Computed values

r2SCAN gives the neutral Zr vacancy in a sheet of Zr₃TiS₈ (zirconium titanium sulfide) (36-atom supercell) an out-of-plane distance between the outermost atoms of 4.016 angstrom, a mean outward displacement of first-shell atoms from the defect site of -0.240 angstrom and a maximum displacement of a host atom from its unrelaxed position of 0.725 angstrom. r2SCAN predicts that a (001)-oriented surface of Ti₃Ga₂N (titanium gallium nitride) (P4₁32, no. 213) (film 10.2 angstroms in thickness) has an avg. NN distance rNN of 2.198 angstrom, a film thickness t from the outermost nuclear positions of 9.501 angstrom and a closest atom–atom distance of 1.868 angstrom. r2SCAN gives the neutral Cu vacancy (site 3 of 5) in La-Cu-In compound LaCu₁₀In (Pmmm, no. 47) (vs. pure elements, 24 atoms/cell) a ΔEf of 0.76 eV. HSE06 gives a neutral Hf-on-Sc antisite defect in YScHf₂P₄ (yttrium scandium hafnium phosphide) (P2/m, no. 10) (32-atom supercell) a DOS within ~0.4 eV of EF of 0.293 states/eV per atom. WC gives Ir on the Al site in alpha2-Ti₃Al (1 of 6 replaced) a computed energy of the lowest unoccupied state relative to the highest occupied state of 0.000 eV. vdW-DF predicts that In₆AlP₇ (indium aluminum phosphide) (R3m, no. 160) has a computed width of the largest electronic gap close to EF of 0.950 eV and a computed energy of the lowest unoccupied state relative to the highest occupied state of 0.950 eV. r2SCAN predicts that SrY₂O₄ (strontium yttrium oxide) (Cmcm, no. 63) has a length of lattice vector a of 3.363 angstrom, a b lattice parameter of 11.15 angstrom and a cell length c of 11.10 angstrom. PET-MAD-S 1.6 (machine-learned potential) gives the Mg-Au-Ag-Al compound Mg₂Au₄AgAl (R-3m, no. 166) (remark: without LO-TO splitting) a highest phonon wavenumber at q = 0 (without LO–TO splitting) of 260 cm^-1. r2SCAN gives a (10-10)-oriented surface of CaScSe₂ (calcium scandium selenide) (R-3m, no. 166) (film 6.8 angstroms in thickness) an avg. NN distance rNN of 2.659 angstrom, a film thickness t from the outermost nuclear positions of 6.064 angstrom and a closest atom–atom distance of 2.505 angstrom. r2SCAN gives Ge substituting for Si (site 4 of 4) in Nb4IrPd3Si4 (Pm) (1 in 8) a DOS within ~0.4 eV of EF of 0.500 states/eV per atom. PBEsol gives the Mo-Pd compound MoPd₇ (I4/mmm, no. 139) a K0 of 218 GPa. HSE06 gives a neutral O vacancy (site 1 of 8) in CaLa3Fe4O12 (Pm) (40-atom cell, from the pure elements) (remark: doubtful: it includes the strain energy of another functional's geometry) a ΔEf of 1.67 eV. mBEEF predicts that a neutral Ti vacancy in TiNi3Si4 (Pm) (32-atom cell, from the pure elements) (remark: doubtful: it includes the strain energy of another functional's geometry) has a ΔEf of 2.34 eV. HSE06 gives a (100) film of Ca2MgPt2 (about 9 Å thick) an E_vac − EF of 3.20 eV. SCAN+rVV10 gives Pb₅Se₃Te₂ (Immm, no. 71) (remark: doubtful: it includes the strain energy of another functional's geometry) a ΔEf of -0.47 eV atom⁻¹. SOGGA predicts that a (110)-oriented surface of Mg-Hf-Zn compound MgHfZn₂ (Fm-3m, no. 225) (film 6.9 angstroms in thickness) has an E_vac − EF of 4.44 eV. PBEsol predicts that a (010) surface slab of K₂N₂Cl (ca. 8 Å thick, in the ordered crystal's own setting, outermost K sites occupied by Cs) has an E_vac − EF of 1.13 eV. mBEEF predicts that the (001) surface of RuGeSi (P4/nmm) (10.7 Å film) has a computed energy gap of 0.00 eV. HSE06 predicts that YBiO₂Se (Cmcm, no. 63) has a ΔEf of -2.08 eV atom⁻¹. BEEF-vdW gives Mg4Zr4Pd7Pt (Cm) a mean atomic volume of 18.5 Å^3/atom. HISS gives a 2D sheet of PtTa₂Se₆ (platinum tantalum selenide) (C2/m, no. 12) (2 layers thick) a DOS within ~0.2 eV of EF of 0.119 states/eV per atom. PBEsol gives CoPTe (Pmn21) a frequency of the lowest Γ-point optical mode (negative values denote imaginary frequencies) of 122.8 cm^-1. PBEsol predicts that the (100) surface of Ba2InO4 (I4/mmm) (10.5 Å film) has a surface energy of 0.76 J/m^2. r2SCAN gives the neutral La vacancy in La-Y-Pd compound LaYPd₂ (P4/mmm, no. 123) (vs. pure elements, 32 atoms/cell) (remark: doubtful) a ΔEf of 1.07 eV. r2SCAN predicts that a (10-10)-oriented surface of CoNiAs (cobalt nickel arsenide) (P-62m, no. 189) (film 20.8 angstroms in thickness) has a DOS within ~0.2 eV of EF of 0.732 states/eV per atom. r²SCAN+D3(BJ) predicts that N on the O site in Ca₆Al₂O (calcium aluminum oxide) (C2/m, no. 12) (1 of 4 replaced) has a substitutional energy of 3.40 eV. HSE06 gives a neutral Ta interstitial in Cs2TaBr6 (Fm-3m) (36-atom cell, from the pure elements) (remark: doubtful: it includes the strain energy of another functional's geometry) a ΔEf of 2.39 eV. PET-OMat-S (machine-learned potential) gives a (100)-oriented surface of InGaWO₆ (indium gallium tungsten oxide) (P-42₁m, no. 113) (film 4.7 angstroms in thickness) a surface energy of 0.90 J/m^2. PBEsol predicts that the Pd-Au-Sn compound Pd₃AuSn (C2/c, no. 15) has a ΘD (elastic) of 217.5 K. PBEsol predicts that a (111) film of Sr2Rh (about 8 Å thick, with La for the outermost Sr) has an avg. NN distance rNN of 3.102 angstrom, an out-of-plane distance between the outermost atoms of 6.159 angstrom and a nearest-neighbor distance between a substituted site and the rest of the film of 3.047 angstrom. SOGGA11 gives B on the Al site in ZnAlSiN₃ (P1, no. 1) (1 of 6 replaced) (remark: doubtful: it includes the strain energy of another functional's geometry) a substitutional energy of 2.00 eV. r2SCAN gives Te on the Se site (site 2 of 3) in Y₆BiSe₅ (yttrium bismuth selenide) (C2/m, no. 12) (1 of 15 replaced) a length of lattice vector a of 7.197 angstrom, a b lattice parameter of 12.48 angstrom, a cell length c of 7.225 angstrom, an avg. dopant–NN distance (6 neighbors) of 3.103 angstrom and a per-atom volume change ΔV/V0 of 1.234 %.